First-principles data

Within HSE06, a (010)-oriented Ca1 Cu1 Sc1 Se3 surface in P21/m (7.7-Å-thick slab) is found to have a surface energy σ of 0.67 J/m².
Within r2SCAN, NaAuC2 in P4/mmm is found to have a volume per atom of 18.1 Å³/atom.
Substitutional magnesium on the silver site in Ag2 Al5 Sr1 in Immm (1/8 substitution) was studied in PBEsol, where its density of states within about 0.4 eV of the Fermi energy equals 0.305 states/eV per atom.
Within PBEsol, a (110)-oriented surface of VO2(R) (12.8-Å-thick slab) is found to have a density of states within about 0.2 eV of the Fermi energy of 0.376 states/eV per atom, a spin polarisation in the vicinity of the Fermi level of 85.36 % and a largest local magnetic moment (spin contribution) of 1.007 μ_B.